First-principles data

the AlInN2(010) surface (Pna2_1, #33) (film 6.6 angstroms in thickness) was studied in HSEsol, where its calculated smallest direct gap equals 2.403 eV. As measured, Al0.5In0.5N (alloy, wurtzite, P63mc) has an optical gap of 2.56 eV (film, sputtered on sapphire, degenerate n-type 10^20-10^21 cm-3, Burstein-Moss shifted). The point defect Ge_{Si} in barium silicide (P4_332, #212) (1 out of 32) was studied in DFT-r2SCAN, where its substitution energy equals -0.19 eV. Within DFT-r2SCAN, Zn4Cd2STe5 (Cm, #8) is found to have a formation energy of -0.60 eV per atom. The (010) surface of MgHg2Te3 (Imm2) (13.8 Å film) was studied in DFT-HSE06, where its ionization energy equals 5.75 eV. Within DFT-HSE06, the (10-10) surface of PdNiCu2 (R-3m) (6.0 Å film) is found to have a magnetic moment of 0.22 μB per atom. Within DFT-HSE06, OsRb2F2Br4 (C2/m, #12) is found to have a lattice constant a of 12.12 Å, a lattice constant b of 7.664 Å and a lattice constant c of 7.494 Å. The (110) surface of Ti3PN (Cmcm) (12.1 Å film) was studied in BEEF-vdW, where its work function equals 3.95 eV. Within optB88-vdW, Ir substituting for Sn in 1T-SnSe2 (P-3m1) (1 in 9) is found to have a substitution energy of -0.22 eV.